[HSE06] alpha-quartz SiO2, oxygen self-interstitial, net magnetization 1 μB (q = -1), 0 μB (q = -2), metastable geometry for q = -2: mass-weighted displacement ΔQ between charge states -1 and -2 = 3.71 amu^½ Å, max. atomic displacement, -1/-2 = 0.53 angstrom
[PBEsol] W_5 cluster on uncovered β-Mo2N(001), lowest-energy 3D or upright configuration: closest W···W contact within the cluster = 2.44 angstrom, shortest adsorbate–N(surface) distance = 2.03 angstrom, total Bader charge of the cluster = 0.53 e, Hirshfeld net spin population N↑ − N↓ of the cluster = 0.0 μ_B, adhesion energy relative to the free cluster frozen in its supported geometry (positive = bound) = 14.34 eV